Compound & Space group & System & Theory & Remark & Result \\
\hline
fluorinated beta-Ga$_{2}$O$_{3}$(010), 11.6 F/nm² & - & ligand transfer F* + TiCl4 → Cl* + TiFCl3, which hands Cl to a top Ga atom (originally bonded to 3 F and 2 O; already with 1 Cl in place of as many F), 1.37 nm² surface cell & RPBE//r2SCAN+rVV10 & r2SCAN+rVV10 missed its lab check on barriers; a higher saddle may lie on the way; a lower path may exist; the ligand ends on another atom; the surface is metastable, as it has a lower form & overall barrier height with desorption, max(E$_{j}$ − E$_{i}$) for state j after state i 1.27 eV \\
NO adsorbed on bare monoclinic HfO2(-111) & - & coverage 0.76 per nm², intact & r2SCAN+rVV10 & not checked against measurements & E$_{ads}$ (negative for stable adsorption) -0.58 eV \\
fluorite-type LaH2 & Fm-3m & r2SCAN structure & r2SCAN + Boltzmann transport with a constant relaxation time & this method missed its lab check on Hall coefficients for a constant mean free path & low-field ordinary Hall constant at 295 K (positive if hole-like) -0.916 ×10⁻¹⁰ m³/C \\
one Sc atom on free-standing pristine monolayer h-BN & - & - & rev-vdW-DF2 on r2SCAN+rVV10 geometries & the same calculation in r2SCAN+rVV10 missed its lab check & E$_{sheet}$ + E$_{free}$ atom − E$_{sheet}$+atom at the most stable site 0.53 eV; energy at the top of the pass-through barrier, relative to the atom far from the sheet 4.43 eV \\
gaseous ZrCl2Br & - & name: bromodichlorozirconium & ωB97M-V//ωB97X-D3(BJ) & not checked against measurements & adiabatic ionisation energy 7.84 eV; EA_v 1.34 eV \\
the reaction CCHCHC* → CHCHC* + C* on Ru(10-11) & - & - & harmonic transition-state theory on r2SCAN+rVV10//rev-vdW-DF2 & the same calculation in rev-vdW-DF2 missed its lab check on barriers & log10 k$_{f}$(200 °C) in s⁻¹ -1.9; log10 k$_{f}$(300 °C) in s⁻¹ 0.8; log10 k$_{f}$(400 °C) in s⁻¹ 2.6; common logarithm of the rate constant of the back reaction in s⁻¹ per site, at 300 °C and unit coverages -3.1 \\
underdense amorphous InGaZnO$_{4}$ of density 4.75 g/cm³ & - & Ga atom (bonded to 4 O; 3.04 Å from the defect) at interstitial H (charge -1; as H on metal; nearest metals In at 1.8 Å, Ga at 3.0 Å, Ga at 3.0 Å, In at 3.0 Å and Zn at 3.1 Å) & r2SCAN & not checked against measurements; a learned potential made the glass; usually not the lowest form at this charge; without the cell's charged background, about 0.2 eV higher per unit of positive charge; with the core hole its sign may differ & initial-state gallium 1s core-electron binding energy minus its mean value in the film without defects 0.40 eV; initial-state contribution to the Ga 1s binding energy shift, referenced to the same atom with no defect present -0.15 eV \\
clean Si0.75Ge0.25(001)-2×1, strained to the lattice of Si (−1.0%) & - & reaction BH3(g) → BH2* + H* (dissociative adsorption; BH2 goes to the Ge atom and H to the Si atom) at the two atoms of one dimer (bare Si and bare Ge), 2.36 nm² cell & HSE06-D3(BJ)//r2SCAN+rVV10 & not checked against measurements; one random arrangement of the alloy & precursor-state adsorption energy before reaction (negative = bound) -1.80 eV \\
cleavage of the Si–O bond by H$_{3}$PO$_{4}$ in water for the SiF$_{3}$-OSi(OH)$_{3}$ cluster model of SiO$_{2}$ & - & plus 3 explicit H2O, etchant conc. 1 M, proceeding associatively & LC-ωPBE-D3(BJ)/SMD//B3LYP-D4 & this method missed its lab check & ΔG of the reactant complex vs. separated reactants (25 °C) 19.9 kJ/mol; ΔG at 25 °C from the separated reactants to the first transition state (Si–O bond formation with hydrogen transfer) 20.2 kJ/mol; G$_{rel}$ of the 1st intermediate (adduct, T = 25 °C, referenced to separated reactants) 4.4 kJ/mol; ΔG(separated reactants → transition state 2) for forming the Si–O bond at 25 °C 30.7 kJ/mol; G$_{rel}$ of intermediate 2 (adduct, 25 °C, reference: reactants at infinite separation) 13.7 kJ/mol; Gibbs free energy of the third intermediate (adduct) relative to the separated reactants at 25 °C 15.6 kJ/mol \\
SiH$_{2}$I$_{2}$ adsorbed on a bare NiAl(110) slab & - & 1.08 intact molecules per nm² & r2SCAN+rVV10 & partly dissociated, with a bond stretched by over 18% & net QTAIM charge of the adsorbate -0.58 e; work function change upon adsorption -0.60 eV \\
β-Si3N4(0001) with 6.0 F and 6.0 NH per nm² & - & etch step (*N)2SiF2 + HF(g) → (*N)SiF3 + *NH (HF breaking the Si-N back bond; once the site has reacted with 1 HF; the site also has a dative bond to *NH2), 1.50 nm² cell & r2SCAN+rVV10 & other bonds change too & new Si-F bond length in the product 1.59 Å; new N-H bond length in the product 1.01 Å \\
amorphous Al$_{2}$O$_{3}$ film surface with an areal OH density of 7.2/nm² & - & reaction O-H* + HfCl4 → O-HfCl3* + HCl, 1.11 nm² supercell & optB88-vdW//r2SCAN+rVV10 & not checked against measurements; one patch of a glass that a learned potential made; other bonds change too; the slab has a lower form & ΔE$_{rxn}$ (separated reactants → adsorbed products) -1.53 eV; ΔE$_{rxn}$ (separated reactants → separated products) -1.25 eV; ΔE$_{des}$ (gaseous product) 0.28 eV \\
first intermediate in the aqueous cleavage of the Si-O bond of SiH2(SiH3)-OH (a cluster model of silicon) by HF & - & 3 further explicit waters, etchant at 1 mol/L, associative path; at this point: adduct & B3LYP-D4/C-PCM & - & internuclear distance of the scissile Si–O bond to the leaving group 1.889 Å; length of the new Si-F bond 1.774 Å; angle between the newly formed bond and the leaving-group bond 176 degrees \\
diamond cubic silicon & - & point defect Mo$_{\mathrm{i}}$, charge +1, spin 1/2, about C3v symmetry, nucleus: Si with 4 Si at 2.34 to 2.35 Å, 4.83 Å from the atom with the most spin & PBEsol on HSE06 geometries & sensitive to the k-mesh & net spin within the atom's Voronoi cell 0.027 electrons \\
bare (111) face of platinum & - & reaction Mo(C6H6)2 → C12H11Mo* + H* (by C-H scission), 1.07 nm² supercell & r2SCAN+rVV10 & not checked against measurements; its electronic state is in doubt & E(adsorbed products) − E(separated reactants), with the surface annealed -3.37 eV \\
reaction Ti(HN(CH3)2)(NH2)(Cp)* → Ti(NH2)(Cp)* + HN(CH3)2* on N/Ti-terminated TiN(100) & - & - & RPBE//rev-vdW-DF2 & - & E$_{a}$ from the adsorbed reactant 0.04 eV \\